crystal  symmetry  system  functional  result
Pb3Sn  P63/mmc  -  PBEsol  ω_log 5.2 meV; clean-limit London penetration depth 36 nm; clean-limit coherence length 110 nm; superconducting gap variation over the Fermi surface 37 %; electron–phonon coupling constant times mean square phonon energy 50 meV²
Ti8N7  Fmmm  -  PBEsol  ω_log 39.9 meV; clean-limit London penetration depth 60 nm; clean-limit coherence length 166 nm; superconducting gap variation over the Fermi surface 51 %; electron–phonon coupling constant times mean square phonon energy 1060 meV²
tetragonal Hf1 N4 Ta1 Ti2  I4/mmm  -  PBEsol  ω_log 21.7 meV; clean-limit London penetration depth 34 nm; clean-limit coherence length 25 nm; superconducting gap variation over the Fermi surface 37 %; electron–phonon coupling constant times mean square phonon energy 1169 meV²
rhombohedral B12 Mg3 N1 Sc2 Ti2  R3m  -  r2SCAN  ω_log 59.1 meV; intrinsic London penetration depth calculated with r²SCAN 58 nm; intrinsic coherence length ξ_0 from r²SCAN 393 nm; superconducting gap variation over the Fermi surface (r2SCAN) 393 %; electron–phonon coupling constant times mean square phonon energy in r2SCAN 1769 meV²
rhombohedral N4 Sc1 Y1 Zr2  R-3m  spin-orbit: if heavy  r2SCAN  ω_log 38.9 meV; clean-limit London penetration depth (r2SCAN, with any spin-orbit correction) 38 nm; r2SCAN superconducting coherence length in the clean limit, including any spin-orbit correction 419 nm; relative spread of the superconducting gap over the Fermi surface (r2SCAN, with any SOC correction) 40 %; product λ⟨ω²⟩ of EPC constant and mean square phonon frequency in r2SCAN, with any SOC correction 965 meV²
hexagonal B12 Mo1 Nb5  P6/mmm  -  PBEsol  ω_log 22.5 meV; clean-limit London penetration depth 43 nm; clean-limit coherence length 23 nm; superconducting gap variation over the Fermi surface 48 %; electron–phonon coupling constant times mean square phonon energy 1485 meV²
tetragonal In4 Li1 Se5  I4/m  -  PBEsol  ω_log 11.2 meV; clean-limit London penetration depth 57 nm; clean-limit coherence length 249 nm; superconducting gap variation over the Fermi surface 20 %; electron–phonon coupling constant times mean square phonon energy 102 meV²
L12 ScAl3  -  spin-orbit: if heavy  r2SCAN  ω_log 29.6 meV; product λ⟨ω²⟩ of EPC constant and mean square phonon frequency in r2SCAN, with any SOC correction 206 meV²
trigonal Sc1 Tc4 Zr1  P-3m1  spin-orbit: if heavy  r2SCAN  ω_log 13.9 meV; clean-limit London penetration depth (r2SCAN, with any spin-orbit correction) 76 nm; r2SCAN superconducting coherence length in the clean limit, including any spin-orbit correction 13 nm; relative spread of the superconducting gap over the Fermi surface (r2SCAN, with any SOC correction) 29 %; product λ⟨ω²⟩ of EPC constant and mean square phonon frequency in r2SCAN, with any SOC correction 344 meV²
hexagonal Al2 Mg1  P63/mmc  -  r2SCAN  ω_log 21.1 meV; intrinsic London penetration depth calculated with r²SCAN 34 nm; intrinsic coherence length ξ_0 from r²SCAN 3151 nm; electron–phonon coupling constant times mean square phonon energy in r2SCAN 265 meV²
monoclinic N3 Sc1 Ti3  Cm  spin-orbit: if heavy  r2SCAN  ω_log 38.8 meV; clean-limit London penetration depth (r2SCAN, with any spin-orbit correction) 70 nm; r2SCAN superconducting coherence length in the clean limit, including any spin-orbit correction 1471 nm; product λ⟨ω²⟩ of EPC constant and mean square phonon frequency in r2SCAN, with any SOC correction 755 meV²
V2RuSi  Ama2  spin-orbit: if heavy  r2SCAN  ω_log 27.2 meV; clean-limit London penetration depth (r2SCAN, with any spin-orbit correction) 52 nm; r2SCAN superconducting coherence length in the clean limit, including any spin-orbit correction 970 nm; product λ⟨ω²⟩ of EPC constant and mean square phonon frequency in r2SCAN, with any SOC correction 343 meV²
tetragonal As1 O1 Ru1 Th1  P4/nmm  -  PBEsol  ω_log 15.1 meV; clean-limit London penetration depth 117 nm; clean-limit coherence length 16 nm; superconducting gap variation over the Fermi surface 22 %; electron–phonon coupling constant times mean square phonon energy 432 meV²
Nb4C3N  Pm-3m  -  PBEsol  ω_log 19.9 meV; clean-limit London penetration depth 38 nm; clean-limit coherence length 22 nm; superconducting gap variation over the Fermi surface 44 %; electron–phonon coupling constant times mean square phonon energy 1337 meV²
tetragonal C2 Ni1 Th2  I4/mmm  -  PBEsol  ω_log 28.5 meV; electron–phonon coupling constant times mean square phonon energy 367 meV²
orthorhombic Pd1 Te2  Pnnm  -  r2SCAN  ω_log 9.2 meV; intrinsic London penetration depth calculated with r²SCAN 61 nm; intrinsic coherence length ξ_0 from r²SCAN 393 nm; superconducting gap variation over the Fermi surface (r2SCAN) 46 %; electron–phonon coupling constant times mean square phonon energy in r2SCAN 71 meV²
orthorhombic N2 Rb1 Tc1  Cmce  spin-orbit: if heavy  r2SCAN  ω_log 24.8 meV; product λ⟨ω²⟩ of EPC constant and mean square phonon frequency in r2SCAN, with any SOC correction 481 meV²
rhombohedral Al3 Mg1  R-3m  spin-orbit: if heavy  r2SCAN  ω_log 24.1 meV; clean-limit London penetration depth (r2SCAN, with any spin-orbit correction) 24 nm; r2SCAN superconducting coherence length in the clean limit, including any spin-orbit correction 1921 nm; product λ⟨ω²⟩ of EPC constant and mean square phonon frequency in r2SCAN, with any SOC correction 316 meV²
tetragonal N1 Nb1 Zr1  P4/nmm  -  PBEsol  ω_log 19.1 meV; clean-limit London penetration depth 52 nm; clean-limit coherence length 62 nm; superconducting gap variation over the Fermi surface 45 %; electron–phonon coupling constant times mean square phonon energy 457 meV²
orthorhombic B4 N1 Sc1 Ti4 Zn1  Pmmm  -  r2SCAN  ω_log 39.9 meV; electron–phonon coupling constant times mean square phonon energy in r2SCAN 558 meV²
hexagonal B6 Li2 Sc1 Ti1  P-6m2  -  r2SCAN  ω_log 50.9 meV; intrinsic London penetration depth calculated with r²SCAN 65 nm; intrinsic coherence length ξ_0 from r²SCAN 183 nm; superconducting gap variation over the Fermi surface (r2SCAN) 424 %; electron–phonon coupling constant times mean square phonon energy in r2SCAN 1805 meV²
rhombohedral Be2 Pd1  R-3m  spin-orbit: if heavy  r2SCAN  ω_log 24.9 meV; clean-limit London penetration depth (r2SCAN, with any spin-orbit correction) 49 nm; r2SCAN superconducting coherence length in the clean limit, including any spin-orbit correction 1094 nm; product λ⟨ω²⟩ of EPC constant and mean square phonon frequency in r2SCAN, with any SOC correction 668 meV²
Ti4ZnB4  Immm  -  r2SCAN  ω_log 38.3 meV; electron–phonon coupling constant times mean square phonon energy in r2SCAN 497 meV²
cubic C3 O1 Sc3 Zr1  Pm-3m  spin-orbit: if heavy  r2SCAN  ω_log 45.3 meV; clean-limit London penetration depth (r2SCAN, with any spin-orbit correction) 53 nm; r2SCAN superconducting coherence length in the clean limit, including any spin-orbit correction 273 nm; relative spread of the superconducting gap over the Fermi surface (r2SCAN, with any SOC correction) 70 %; product λ⟨ω²⟩ of EPC constant and mean square phonon frequency in r2SCAN, with any SOC correction 1140 meV²
Ti4N5  I4/m  spin-orbit: if heavy  r2SCAN  ω_log 20.9 meV; clean-limit London penetration depth (r2SCAN, with any spin-orbit correction) 79 nm; r2SCAN superconducting coherence length in the clean limit, including any spin-orbit correction 22 nm; relative spread of the superconducting gap over the Fermi surface (r2SCAN, with any SOC correction) 116 %; product λ⟨ω²⟩ of EPC constant and mean square phonon frequency in r2SCAN, with any SOC correction 1194 meV²
rock-salt NbC  Fm-3m  spin-orbit: if heavy  r2SCAN  ω_log 24.8 meV; clean-limit London penetration depth (r2SCAN, with any spin-orbit correction) 36 nm; r2SCAN superconducting coherence length in the clean limit, including any spin-orbit correction 33 nm; relative spread of the superconducting gap over the Fermi surface (r2SCAN, with any SOC correction) 28 %; product λ⟨ω²⟩ of EPC constant and mean square phonon frequency in r2SCAN, with any SOC correction 1353 meV²
cubic Cd1 La6 Y1  Fm-3m  -  PBEsol  ω_log 7.2 meV; clean-limit London penetration depth 86 nm; clean-limit coherence length 37 nm; superconducting gap variation over the Fermi surface 18 %; electron–phonon coupling constant times mean square phonon energy 67 meV²
Hf2Be2C3  R-3m  -  r2SCAN  ω_log 43.4 meV; electron–phonon coupling constant times mean square phonon energy in r2SCAN 650 meV²
trigonal Al4 Mg1 N10 Ti5  P3m1  -  PBEsol  ω_log 31.2 meV; clean-limit London penetration depth 83 nm; clean-limit coherence length 20 nm; superconducting gap variation over the Fermi surface 34 %; electron–phonon coupling constant times mean square phonon energy 1320 meV²
hexagonal B5 C1 Mg3  P-6m2  -  PBEsol  ω_log 64.8 meV; clean-limit London penetration depth 39 nm; clean-limit coherence length 293 nm; superconducting gap variation over the Fermi surface 245 %; electron–phonon coupling constant times mean square phonon energy 2484 meV²
tetragonal Bi2 Pd1  I4/mmm  -  PBEsol  ω_log 6.0 meV; clean-limit London penetration depth 41 nm; clean-limit coherence length 242 nm; superconducting gap variation over the Fermi surface 42 %; electron–phonon coupling constant times mean square phonon energy 48 meV²
Heusler Ru2TiAl  Fm-3m  spin-orbit: if heavy  r2SCAN  ω_log 22.4 meV; clean-limit London penetration depth (r2SCAN, with any spin-orbit correction) 50 nm; r2SCAN superconducting coherence length in the clean limit, including any spin-orbit correction 195 nm; relative spread of the superconducting gap over the Fermi surface (r2SCAN, with any SOC correction) 56 %; product λ⟨ω²⟩ of EPC constant and mean square phonon frequency in r2SCAN, with any SOC correction 309 meV²